First-principles data

Formula & Case & Theory & Result \\
\hline
tin cluster (n = 5) on a bare ZrN(100) substrate & most stable of the structures adsorbed flat & r2SCAN+rVV10 & smallest Sn-Sn separation within the cluster 3.30 Å; min. distance to a surface nitrogen atom 2.27 Å; Bader net charge on the supported cluster (positive = electron-deficient) -1.37 e; sum of the Hirshfeld spin moments of the cluster atoms 0.0 Bohr magnetons; adhesion energy relative to the free cluster frozen in its supported geometry (positive = bound) 11.92 eV \\
supported Sn_5 cluster on a single layer of WS2 & most stable of the structures adsorbed flat & r2SCAN+rVV10 & smallest Sn-Sn separation within the cluster 2.84 Å; min. distance to a surface sulfur atom 2.79 Å; Bader net charge on the supported cluster (positive = electron-deficient) 0.52 e; sum of the Hirshfeld spin moments of the cluster atoms 0.0 Bohr magnetons; adhesion energy relative to the free cluster frozen in its supported geometry (positive = bound) 1.09 eV \\